r²SCAN gives BaPd5Au7 (Imm2) a plasma frequency of 3.83 eV, a rms Fermi velocity of 5.02 ×10⁵ m/s, a resistivity times mean free path of 18.4 ×10⁻¹⁶ Ω m², a lowest plasma frequency of 3.55 eV, a highest plasma frequency of 3.97 eV and a resistivity times mean free path along best axis of 16.0 ×10⁻¹⁶ Ω m².

r²SCAN predicts that Ag4SbSe (P4/mmm) has an interband ε2 (0.5 eV) of 6.5, an interband ε2 (0.75 eV) of 7.9, an interband ε2 (1 eV) of 11, an interband ε2 (1.25 eV) of 13, an interband ε2 (1.5 eV) of 15 and an interband ε2 (2 eV) of 12.

r²SCAN gives CaAu4Ga2Sn (R-3m) a field gradient Vzz (Ca) of 0.22 ×10²¹ V/m², a field gradient's asymmetry (Ca) of 0.00, a quadrupole coupling size (Ca) of 0.214 MHz, a highest NQR line (Ca) of 0.046 MHz, a field gradient Vzz (Ga) of 11.1 ×10²¹ V/m² and a field gradient's asymmetry (Ga) of 0.00.

r²SCAN gives BaSbO2F (Cmcm) a mean Bader basin volume (Ba) of 25.2 Å³, a mean Bader basin volume (Sb) of 20.4 Å³, a mean Bader basin volume (O) of 14.3 Å³ and a mean Bader basin volume (F) of 19.1 Å³.

r²SCAN gives Ti4SnS8 (R-3m) (remark: metallic, and in good metals electrons carry most of the heat) a bulk over shear modulus of 1.22, a longitudinal sound speed of 5.05 km/s, a transverse sound speed of 3.16 km/s, a mean sound speed of 3.48 km/s, a Debye temperature of 374 K and a minimum lattice thermal conductivity of 0.82 W/(m K).

r²SCAN gives RuRhPt2 (Cm) a resistivity times mean free path along worst axis of 13.5 ×10⁻¹⁶ Ω m².

r2SCAN+U+rVV10 gives MnSn2I6 (P-31m) a field gradient Vzz (Mn) of -0.22 ×10²¹ V/m², a field gradient's asymmetry (Mn) of 0.00, a quadrupole coupling size (Mn) of 1.74 MHz, a highest NQR line (Mn) of 0.522 MHz, a field gradient Vzz (Sn) of 1.10 ×10²¹ V/m² and a field gradient's asymmetry (Sn) of 0.00.

r²SCAN gives Sc4InSe6 (Cmcm) a volume of 23.5 Å³ per atom.

r²SCAN gives I2O5 (P2_1/c) a shear modulus of 17.6 GPa, a Young's modulus of 42.8 GPa, a Poisson ratio of 0.22, a density of 5.04 g/cm³, a hydrostatic bulk modulus of 24.1 GPa and a universal anisotropy index of 0.53. In the lab, it shows a density of 4.98 g/cm³ (298 K).

r2SCAN + spin-orbit coupling predicts that Pb2Nb2O3(SeO3)4 (C2/c) has a r2SCAN gap with the coupling of 3.02 eV. As measured, Pb2Nb2O3(SeO3)4 (monoclinic) has a band gap of 3.15 eV.

r2SCAN+U+rVV10 shifted to the HSE06 gap gives TlNiInCl6 (P312) a refractive index at long wavelengths of 1.85, an electronic permittivity of 3.41, a refractive index at 589 nm of 1.89, a birefringence at long wavelengths of 0.012, a birefringence at 589 nm of 0.015 and a Abbe number of 27.

r2SCAN+rVV10 gives BaCdP (C2/m) a calculated least direct gap of 0.85 eV.

r²SCAN predicts that ScPt2Zn (Pmmn) has a quadrupole coupling size (Zn) of 7.44 MHz and a highest NQR line (Zn) of 2.15 MHz.

r²SCAN predicts that LaW2Ge2C (P4/mmm) has a mean interband ε2 from 800 to 2500 nm of 23.

r²SCAN gives V12PtSn3 (Pmmm) a states at the Fermi level per eV per atom of its element (V 3d) of 1.13, a states at the Fermi level per eV per atom of its element (Pt 5d) of 0.36, a states at the Fermi level per eV per atom of its element (Sn 5s) of 0.013 and a states at the Fermi level per eV per atom of its element (Sn 5p) of 0.16.

r2SCAN + spin-orbit coupling predicts that CaAlGeF (P4/nmm) has a valence spin splitting of 0.00 meV, a valence spin splitting coefficient α of 0.00 eV Å, a conduction spin splitting of 0.00 meV and a conduction spin splitting coefficient α of 0.00 eV Å.

r2SCAN+rVV10 gives C14H15N3O4S (P-1) a field gradient Vzz (S) of 20.7 ×10²¹ V/m², a field gradient's asymmetry (S) of 0.69, a quadrupole coupling size (S) of 34.8 MHz and a highest NQR line (S) of 18.8 MHz.

r²SCAN predicts that Y3TaPt12 (P4/mmm) (remark: metallic, and in good metals electrons carry most of the heat) has a bulk over shear modulus of 2.33, a longitudinal sound speed of 4.31 km/s, a transverse sound speed of 2.25 km/s, a mean sound speed of 2.52 km/s, a Debye temperature of 293 K and a minimum lattice thermal conductivity of 0.75 W/(m K).

r2SCAN+rVV10 gives C2H4N2O4 (P-1) a nearest neighbours (H–N) of 1.02 Å, a nearest neighbours (C–H) of 1.08 Å, a nearest neighbours (C–O) of 1.21 Å and a nearest neighbours (O–N) of 1.21 Å.

r2SCAN+rVV10 gives C10H10BrNS (P-1) a mean Bader charge (C) of 0.05 e, a mean Bader charge (H) of 0.10 e, a mean Bader charge (N) of -1.33 e, a mean Bader charge (S) of 0.50 e and a mean Bader charge (Br) of -0.75 e.

r2SCAN+U gives Sr3Mn2TiO9 (P-3m1) a magnetic moment of 0.00 μB per atom.

r²SCAN predicts that CsLaW2O8 (C2/c) has an electrons per atom (filled shells, W 5d) of 3.1, a band centre from the valence band top (filled shells, W 5d) of -3.63 eV, an electrons per atom (filled shells, O 2p) of 4.8 and a band centre from the valence band top (filled shells, O 2p) of -1.93 eV.

r2SCAN+U shifted to the HSE06 gap predicts that Cs2TlMo3F12 (C2/m) has a refractive index at long wavelengths of 1.61, an electronic permittivity of 2.60, a refractive index at 589 nm of 1.64, a birefringence at long wavelengths of 0.034, a birefringence at 589 nm of 0.036 and a Abbe number of 37.

r2SCAN+rVV10 gives C8H4Cl2S8 (C2/m) an electrons per atom (filled shells, C 2p) of 3.0, an electrons per atom (filled shells, H 1s) of 0.6, a band centre from the Fermi level (filled shells, H 1s) of -6.67 eV, an electrons per atom (filled shells, S 3p) of 3.8, an electrons per atom (filled shells, Cl 3p) of 5.6 and a band centre from the Fermi level (filled shells, Cl 3p) of -1.48 eV.